Computed values

We ran LDA on PBEsol geometries on randomly placed Ru vacancies in RuSi in Pm-3m (2.8 per 100 lattice sites, or 6% of the Ru sites) and found that its Fermi-level DOS per atom is 0.21 states/(eV atom). When the Au self-interstitial (Auᵢ) in Al₂Au in Fm3̄m, #225 (in an interstitial hole (non-split), lowest formation energy among the sites found) is calculated with DFT (r2SCAN), the relaxation volume in a 96-site supercell is 10.8 Å3 and the QTAIM charge of the Au interstitial atom is -1.52 e. When a B–Cr defect pair (B_Si–Crᵢ) in diamond cubic Si in Fd3̄m, #227 (charge +1, spin 2, about Cs symmetry, nucleus: Si with 4 Si at 2.35 to 2.45 Å and 1 Cr at 2.50 Å, 2.5 Å from the atom with the most spin) is calculated with PBEsol on HSE06 geometries (remark: the isotropic part lacks core polarization), the isotropic part of the ²⁹Si hyperfine tensor is 3.79 MHz and the ²⁹Si anisotropic hyperfine parameter b (with A∥ = a + 2b) is 1.50 MHz. We ran PBE0-D3(BJ)//ωB97X-D3(BJ) on dissociative ionization of gaseous COBr₂ into CBr₂ + O⁺ + 2 e⁻ by electron impact (remark: not checked against measurements) and found that its thermochemical threshold Eth(0 K) is 21.16 eV. When single Hf vacancy in a freestanding 1T-HfSe₂ monolayer is calculated with dielectric-dependent range-separated hybrid r2SCAN (remark: a charge is only barely stable), the lowest-energy charge state for a mid-gap Fermi level is 0.00 e, the upper limit of the stable charge-state range is 2 e and the most negative stable charge state is -2 e. We ran binary-encounter-Bethe (BEB) theory on Hartree-Fock orbitals with an ωB97M-V threshold on gaseous AlMe(O2CH) (name: (formato)(methyl)aluminium) (remark: not checked against measurements) and found that its total ionisation cross section σ_ion for 50 eV electrons is 9.45 Å², its total ionisation cross section σ_ion for 70 eV electrons is 10.1 Å², its total ionisation cross section σ_ion for 100 eV electrons is 9.89 Å², its total ionisation cross section σ_ion for 200 eV electrons is 7.99 Å², its total ionisation cross section σ_ion for 500 eV electrons is 4.77 Å² and its total ionisation cross section σ_ion for 1000 eV electrons is 2.92 Å². When the third intermediate in the aqueous oxidation of the Ge-Si bond of Ge(OH)3-SiH3 (a cluster model of SiGe) by peracetic acid (3 further explicit waters, etchant at 1 mol/L, multistep oxidation; at this point: with the bond broken and nothing in its place) is calculated with B3LYP-D4/C-PCM, the Ge-Si bond distance (bond to the leaving group) is 4.433 Å. We ran LAK ΔSCF on r2SCAN geometries on a hydroxyl's O at interstitial H (charge -1; with two electrons trapped on metals) in amorphous form of In₂O₃ (remark: a learned potential made the glass; without the cell's charged background, about 0.2 eV higher per unit of positive charge; most sites may ionize in a larger cell; some sites aren't minima in HSE06; most sites include a lasting rearrangement of the glass; most sites are probably less stable than at charge +1) and found that its mean O 1s core-level binding-energy shift over 16 sites (relative to the O mean in the defect-free film) is 1.43 eV, its O 1s core-level shift (CLS) from the mean O 1s BE of the defect-free film, minimum across 16 sites is 1.01 eV and its shift in O 1s core-electron binding energy (ΔCEBE) from the O average of the film without defects, maximum of 16 sites is 1.93 eV. We ran RPBE//r2SCAN+rVV10 on the reaction O-H* + O-GaEt2* → (O)2GaEt* + C2H6 (later ligand exchange; following O-H* + GaEt3 → O-GaEt2* + C2H6; the grafted Ga is bonded to one O and one OH of the surface) on hydroxylated wurtzite ZnO(0001), with 5.6 bridging OH per nm² (1.08 nm² cell) (remark: not checked against measurements; may be largely strain; the polar slab has an unscreened field) and found that its reaction energy ΔEr to the isolated products is -0.05 eV, its energy of reaction to the adsorbed products (desorption not included) is 0.19 eV and its desorption energy of the volatile product is -0.23 eV. When an O atom (bonded to 3 Ga at 1.85 to 2.00 Å) in amorphous form of Ga₂O₃ (pristine, quenched model 2) is calculated with r2SCAN with semicore states (remark: such values missed their lab check; a learned potential made the glass), the ¹⁷O quadrupolar coupling constant C_Q is 4.79 MHz. We ran ωB97X-D3(BJ) on the transition state of the gas-phase abstraction Co(tmeda)Cl2 + H → Co(CH3N(CH3)CH2CHN(CH3)CH3)Cl2 + H2 (triplet path; tmeda: tetramethylethylenediamine) (remark: spin-contaminated) and found that its d(C–H) of the breaking bond is 1.42 Å, its breaking-bond C-H MBO is 0.43, its d(H–H) of the forming bond is 0.99 Å and its H-H Mayer bond order (forming bond) is 0.46. When the gas-phase dissociative ionization e⁻ + SiH(NHtBu)2 → Si(NHtBu)2 + H⁺ + 2 e⁻ is calculated with PBE0-D3(BJ)//ωB97X-D3(BJ) (remark: not checked against measurements), the thermochemical threshold Eth(0 K) is 15.41 eV. When an O atom (bonded to 1 In and 2 Zn; to 1 In, 1 Ga and 2 Zn without the defect; 1.54 Å from the defect) at interstitial H (charge -1; as a hydroxyl; nearest metals Zn at 2.3 Å, Ga at 2.3 Å, Zn at 2.6 Å, Zn at 2.7 Å and In at 2.7 Å) in a-InGaZnO (In:Ga:Zn = 4:2:3) is calculated with DFT (r2SCAN) (remark: not checked against measurements; a learned potential made the glass; metals trap two of the electrons, and in HSE06 such forms are almost never as stable as charge +1; without the cell's charged background, about 0.2 eV higher per unit of positive charge; with the core hole its sign may differ), the initial-state contribution to the O 1s binding energy shift from the average over O atoms in the defect-free film is -0.48 eV and the initial-state ΔBE(O 1s) vs. the same atom without the defect is -0.84 eV. When diffusion of interstitial Mn in TiSi₂ in Fddd, #70 (axes labelled in order of increasing length, a to c) is calculated with optB86b-vdW on r2SCAN geometries, the transition-state manganese magnetic moment is 0.0 μB. We ran r2SCAN+rVV10 on an unsupported (101) nanosheet comprising 2 cationic layers of t-Hf₀.₅Zr₀.₅O₂ (P42/nmc) (indexed on a 3.6 × 3.6 × 5.2 Å cell, Hf and Zr in alternate planes, in-plane lattice relaxed, with areas as cut, bare) (remark: not checked against measurements; the film left that phase as it relaxed, and what it became depends on the search) and found that its separation of cation layers 1 and 2 (layer 1 outermost, mean of the two faces) is 3.058 Å. We ran CCSD(T)//ωB97X-D3(BJ) on the gas-phase DI process e⁻ + FeO(OH) → 2e⁻ + FeO⁺ + OH (remark: not checked against measurements; some of this molecule's thresholds have a large triples correction; a ground state's spin is unsure) and found that its thermochemical threshold Eth(0 K) is 12.58 eV. When the reaction Ir(MeCp)(cod)* → Ir(cod)* + (MeCp)* on Ir(111) (cod: 1,5-cyclooctadiene) is calculated with rev-vdW-DF2 (remark: this method puts whole depositions too far uphill), the ΔE_rxn (species adsorbed separately) is -2.84 eV. When the first transition state in the aqueous cleavage of the Si-N bond of Si(NHSiH3)2(NH2)-NHSiH3 (a cluster model of silicon nitride) by HF with H3O⁺ (3 further explicit waters, etchant at 1 mol/L, its parts already together, associative path; at this point: Si-F forms and 3 H transfers) is calculated with B3LYP-D4/C-PCM, the Si-N bond distance (bond to the leaving group) is 1.703 Å, the modulus of the imaginary frequency ωi is 126 cm-1, the incipient Si–F bond length is 2.445 Å and the forming bond–leaving group bond angle is 84 deg. When AlCl₃ on 4H-polytype SiC(0001̄) whose top C atoms each carry one H (non-dissociative adsorption, θ = 1.02 nm⁻²) is calculated with r2SCAN+rVV10, the shortest Al(adsorbate)-H(surface) bond length is 2.14 Å and the largest change in Al-Cl bond length on adsorption is 0.013 Å. We ran B3LYP-D4/C-PCM with 12 explicit outer waters on aqueous [Zr(C5H7O2)(OH)3(H2O)] (octahedral, singlet, ligand bound by 2 carbonyl O; ligand, in any protonation state: acetylacetonate) and found that its mean bond length from Zr to the ligand's carbonyl O is 2.199 Å, its mean Zr–O(hydroxo) distance is 2.023 Å, its ⟨r(Zr–OH2)⟩ is 2.291 Å, its number of H-bonds donated by the solute to the outer waters is 5 and its number of solute–outer water hydrogen bonds with the solute as acceptor is 6. When adsorbed (CH₃)₂NNH₂ on Cu(111) is calculated with rev-vdW-DF2, the shortest adsorbate-to-substrate N–Cu bond distance is 2.16 Å, the adsorbate C–N bond length is 1.47 Å and the length of the N–N bond in the adsorbed state is 1.47 Å. When the gas-phase reaction GeH3(vinyl) → GeH2 + C2H4 is calculated with transition-state theory on PBE0-D3(BJ) (remark: not checked against measurements), the base-10 logarithm of the high-pressure limiting rate constant (in s⁻¹) at 200 °C is -11.4, the base-10 logarithm of the high-pressure limiting rate constant (in s⁻¹) at 300 °C is -7.0 and the base-10 logarithm of the high-pressure limiting rate constant (in s⁻¹) at 400 °C is -3.9. When a free pair of neutral hydrogen and iridium atoms (pair potential normalized to the Coulomb repulsion of the bare nuclei, lowest electronic state obtained) is calculated with scalar-relativistic r2SCAN (remark: not checked against measurements), the φ(r = 0.3 Å) is 0.139, the φ(r = 0.35 Å) is 0.111 and the φ(r = 0.4 Å) is 0.0902. We ran rev-vdW-DF2//r2SCAN+rVV10 on the reaction N-H* + HfCp(OMe)3 → N-Hf(C5H5)(OMe)2* + MeOH (HfCp(OMe)3 = (cyclopentadienyl)trimethoxohafnium) on NH₂/NH₃-terminated AlN(0001), with NH₂ on 3/4 and NH₃ on 1/4 of the topmost Al atoms (1.00 nm² surface unit cell) (remark: not checked against measurements; the polar slab has an unscreened field) and found that its energy of the adsorbed products relative to the separated reactants is 0.00 eV, its net reaction energy with reactants and products at infinite separation is 0.06 eV and its ΔE_des (gaseous product) is 0.06 eV. We ran RPBE on a threefold-coordinated Ga atom with one dangling bond and three N neighbours, near the interface between Si₃N₄ and the polar faces of GaN (0.6 Å into the GaN from interface 1, the Ga face, (0001), of GaN against Si3N4, total charge 0, reaction: Ga-H + HF → Ga-F + H2) (remark: one path at one site in one model; not checked against measurements) and found that its IS energy vs. isolated neutral passivated site + HF(g) is 2.32 eV, its final-state energy EFS measured from the neutral passivated site and gas-phase HF at infinite separation is 1.48 eV and its reaction energy for infinitely separated reactants and products is -1.04 eV. When an O atom (bonded to 2 In and 3 Zn; 3.65 Å from the defect) at interstitial H (charge -1; as H on metal; nearest metals In at 1.8 Å, In at 2.0 Å, In at 3.3 Å, Zn at 3.4 Å and Ga at 3.4 Å) in low-density non-crystalline InGaZnO₄ (mass density 5.53 g/cm³) is calculated with DFT (r2SCAN) (remark: such values missed their lab check; a learned potential made the glass; usually not the lowest form at this charge), the ¹⁷O quadrupolar coupling constant C_Q is -1.59 MHz and the EFG asymmetry parameter η is 0.61. We ran DFT (r2SCAN) on ZrO₂ in the polar orthorhombic (Pca2₁) phase with anion-site N (3.12%) and compensating vacancies on 1.56% of the O sites (film orientation: (001), biaxial strain: -2%, cell: Zr₃₂O₆₁N₂, single domain, long axis: 1, polarization direction (fluorite reference): 3) (remark: not checked against measurements) and found that its C44 is 84 GPa, its C55 is 90 GPa and its C66 is 130 GPa. When a C–Mg defect pair (CSi–MgSi) in quartz (SiO₂) in P3₂21, #154 (charge -2, C1 symmetry, atom: the defect's C, with 4 O as neighbours) is calculated with DFT (r2SCAN), the on-site IFC along the stiffest principal axis (rest of the lattice fixed) is 57.4 eV/Å², the middle eigenvalue of the on-site force-constant matrix with all other atoms held fixed is 31.2 eV/Å² and the on-site force constant along the softest direction (all other atoms fixed) is 26.7 eV/Å². When O interstitial in amorphous Ga-Zn-O (Ga:Zn = 1:5) (charge 0, as a peroxide ion, with O bonded to Zn at 1.99 Å, Zn at 2.02 Å, and O bonded to Zn at 2.05 Å, Zn at 2.12 Å) is calculated with DFT (r2SCAN) (remark: a learned potential made the glass), the internuclear separation of the bonded O–O pair is 1.505 Å, the highest harmonic wavenumber of the defect with the host atoms frozen is 811 cm-1 and the average Bader charge of those O atoms is -0.70 e. We ran r2SCAN+rVV10//rev-vdW-DF2 on the loss of one O atom from adsorbed PtO₂ to the Pt(111) surface, leaving PtO* and O* (remark: this method puts whole depositions too far uphill) and found that its ΔE_rxn (species adsorbed separately) is 0.12 eV. We ran CCSD(T)//ωB97X-D3(BJ) on the gas-phase ion-pair formation e⁻ + BMe2I → BMeI⁺ + CH3⁻ + e⁻ (remark: not checked against measurements) and found that its thermochemical threshold Eth(0 K) is 10.85 eV. We ran transition-state theory on optB88-vdW//r2SCAN+rVV10 on the reaction Hhfac → hfac* + H* (by O-H scission; Hhfac = hexafluoroacetylacetone (enol)) on bare Mo(110) (1.12 nm² cell, gas at 10 Pa) (remark: r2SCAN+rVV10 missed its lab check on sticking probabilities; a lower path may exist; with estimated vibrations) and found that its log10[k(250 °C)/s⁻¹] for the adsorbed precursor state reacting is 6.3.